Cd₈AlZn₁₅S₂₄ [P3m1]
functional: r2SCAN meta-GGA
remark: doubtful: the moment doesn't fit the electron count, so bands are partly filled on this k-mesh
maximum local spin moment: 0.023 μB